Simulation summary

DFT-PBE predicts that MgAg2 (Fd-3m) (on the lattice of MgCu2) has a density of states within about 0.2 eV of the Fermi level of 0.422 states/eV per atom.